formula; space group; method; remark; C11 [GPa]; C12 [GPa]; C13 [GPa]; C33 [GPa]; C44 [GPa]
KCsS; #194; MACE-MPA-0 (machine-learned potential); -; 20.72; 34.76; 7.53; 29.31; 8.96
KIn2Cu3P2; #166; PET-OMAD-S (machine-learned potential); doubtful: the cell is unstable against strain in DFT; 29.91; 37.57; 25.67; 38.28; 11.03